Simulation summary

| compound | symmetry | system | method | remark | structural energy difference relative to the P3221 form [meV/atom] |
|---|---|---|---|---|---|
| rock salt HgTe | #225 | R$\bar{3}$m symmetry prior to optimization | DFT (PBEsol) | doubtful | 35.92 |
| SiO$_2$ | #180 | - | PET-MAD-S 1.6 (machine-learned potential) | - | 11.33 |
| SnO$_2$ | #152 | - | DFT (PBEsol) | - | 0.01 |
| β-quartz GeO$_2$ | - | - | HSE06+D3(BJ) | doubtful: it includes the strain energy of another functional's geometry | 87.28 |